Simulation summary

We ran r2SCAN+rVV10 on amorphous 69.9ZnO–7.5In2O3–14GeO2–8.6SiO2 (mol%) (remark: a learned potential made the glass) and found that its Cahill–Pohl κ_min at room temperature is 0.95 W/m·K, its Cahill-Pohl lower limit to the thermal conductivity at high T is 1.1 W/m·K, its P-wave velocity V_P is 5.07 km/s and its v_T is 2.58 km/s.
When amorphous Si0.61Sr0.21Al0.18O0.68N0.68 is calculated with r2SCAN+rVV10 (remark: a learned potential made the glass), the ρ is 3.260 g/cm³, the E-modulus is 119.456 GPa, the mean coordination of the cations is 4.688, the bond length (mean) is 2.043 Å and the energy of formation ΔE_f is -2.123 eV per atom.